Compound; System; Theory; Remark; Result
O-site N near the a-HfO₂/a-InGaZn₄O₇ interface; a-InGaZn₄O₇ side, 0.2 Å from interface 2, local coordination 2 Hf + 1 Zn; r²SCAN; "one site in one model; one charge is only metastable; the glass itself may hold the carrier; includes a wider rearrangement of the stack; not converged with the cell's size; the same calculation in HSE06 missed its lab check"; "thermodynamic charge-state transition energy (+3/+2) measured from the valence band top of amorphous InGaZn₄O₇ 1.64 eV; thermodynamic charge-state transition energy (+3/+1) measured from the valence band top of amorphous InGaZn₄O₇ 1.42 eV"
O-site N near the a-Al₂O₃/a-InGaZn₄O₇ interface; layer: amorphous InGaZn₄O₇, distance from interface 1: 2.2 Å, bonded atoms: 4 Zn; HSE06; "one site in one model; includes a wider rearrangement of the stack; this method missed its lab check"; "thermodynamic charge-state transition energy (+5/+4) measured from the valence band top of amorphous InGaZn₄O₇ 1.15 eV; conduction band minimum of amorphous InGaZn₄O₇ minus the (+5/+4) charge transition level 1.32 eV; thermodynamic charge-state transition energy (+5/+4) measured from the valence band top of amorphous Al₂O₃ 0.94 eV; conduction band minimum of amorphous Al₂O₃ minus the (+5/+4) charge transition level 4.49 eV; thermodynamic charge-state transition energy (+4/0) measured from the valence band top of amorphous InGaZn₄O₇ 1.44 eV; conduction band minimum of amorphous InGaZn₄O₇ minus the (+4/0) charge transition level 1.04 eV"